Calculated properties

formula & symmetry & system & method & remark & Δγ per 1% of sites (dilute random solution estimate) [mJ/m²] \\
\hline
Ru & P63/mmc & Ge on Ru's site at the I1 stacking fault on (0001) & r2SCAN meta-GGA & this method missed its lab check; the reference site may not be converged & -16.8 \\